1. ordered ZnGa0.5Al0.5 in Pmma: DFT (r2SCAN) volume per atom 15.4 A^3/atom